Computed values

Compound	Case	Functional	Remark	Result
AlOF in amorphous form	ligand transfer F* + Hacac → acac* + HF, which hands acac to a top Al atom (originally bonded to 4 F and 2 O), 1.39 nm^2 surface supercell	rev-vdW-DF2//r2SCAN+rVV10	not checked against measurements; includes a rearrangement after desorption; one site of one small amorphous model; other bonds change too; the product has a lower form; the starting site has a lower form	E$_{des}$ of the gaseous product -0.38 eV
gas-phase ion-pair formation e⁻ + GeH(NMe2)2 → GeH(NMe2)⁺ + NMe2⁻ + e⁻	-	B2GP-PLYP-D3(BJ)//ωB97X-D3(BJ)	not checked against measurements	thermochemical reaction threshold ΔE(0 K) 9.07 eV
an isolated pair of neutral Rh and Lu atoms	lowest electronic state found, the interaction energy over the bare nuclei's repulsion	scalar-relativistic r2SCAN	not checked against measurements	interatomic screening function at 0.35 Å separation 0.0808; interatomic screening function at 0.4 Å separation 0.0631; interatomic screening function at 0.45 Å separation 0.0494; interatomic screening function at 0.5 Å separation 0.0385; interatomic screening function at 0.6 Å separation 0.0243; interatomic screening function at 0.7 Å separation 0.0160
Cl_Cu in Cu(111) (site depth 4.1 Å)	-	r2SCAN+rVV10 on rescaled rev-vdW-DF2 geometries	the same calculation in rev-vdW-DF2 missed its lab check on pure metals	Cl_Cu defect formation energy with chemical potentials fixed by gas-phase HCl minus ½ H$_{2}$ for Cl and the elemental solid for Cu 2.48 eV
a-SiN:H with 20 at.% H (Si$_{44}$N$_{62}$H$_{26}$ model)	reaction Si-H + HBr → Si-Br + H2 of one molecule with one Si-H bond, one site selected for low final-state energy, d(Si–H) = 1.48 Å, attacked Si with 1 H and 3 N neighbors, leaving H with 1 Si	r2SCAN+rVV10	the glass is a bond-switching model	change in zero-point energy on forming the prereaction complex from the gas-phase molecule and the empty glass 0.05 eV; zero-point energy (ZPE) contribution to the transition state energy, referenced to the isolated molecule and the empty glass 0.00 eV; zero-point energy correction to the energy of reaction (from the gas-phase molecule and the empty glass, with the by-product released as free gas) -0.10 eV
vacant O site in amorphous In–Ga–Zn oxide (In:Ga:Zn = 5:1:6)	model 1 (162 atoms/cell), Fermi level at E$_{C}$, reservoir ½O$_{2}$	DD-PBE0	a learned potential made the glass; not checked against measurements	defect formation energy at the lowest-energy site, q = +2 1.97 eV; defect formation energy at the lowest-energy site, q = 0 2.50 eV
H-terminated Si(110) (one H per surface Si atom)	etch step (*Si)(*SiH)SiF2 + HF(g) → (*SiH)SiF3 + *SiH (HF breaking the Si-Si back bond; once the site has reacted with 1 HF), supercell cross-section 1.25 nm²	HSE06-D3(BJ)//r2SCAN+rVV10 with a CCSD(T) cluster correction	not checked against measurements	E$_{ads}$ = E(surface + reactant) − E(surface) − E(reactant) -0.23 eV; energy of reaction (infinitely separated reactants to product) -2.03 eV
α-cristobalite SiO$_{2}$(101) with a single-silanol density of 4.9 nm⁻²	band of the Si-O stretch of O bonded to two Si (mixed with the O-Si stretch of SiH3 bonded to O; one mode per cell) at the reacting site before the step O-SiH3* + H2O → O-SiH2(OH)* + H2 (earlier: SiH3(NiPr2) binds at O-H and loses NiPr2 as HNiPr2), supercell cross-section 1.6 nm²	DFT (PBEsol)	-	d$_{avg}$ of the bonds involved in the stretching mode 1.613 Å